Computed values

Task: estimate the DFT (PBEsol) result for a (11-20)-oriented surface of ZnSiN<sub>2</sub> (zinc silicon nitride) (#156) (4.6 Å film).
Answer: mean distance to the nearest neighbour 1.751 Å, distance between the film's outermost nuclei 3.424 Å and shortest distance between two atoms 1.638 Å

Task: estimate the DFT (PBE) result for the (101) surface of L10 NiFe (P4/mmm) (10.3 Å film).
Answer: mean distance to the nearest neighbour 2.484 Å, distance between the film's outermost nuclei 8.165 Å and shortest distance between two atoms 2.474 Å